Simulation summary

Compound & Symmetry & Theory & V/N [Å³/atom] \\
\hline
Pd5Pb & R32 & PET-OMat-S (machine-learned potential) & 17 \\
orthorhombic NaLi2Zr3Rh3Sn3 & Imm2, no. 44 & WC & 17 \\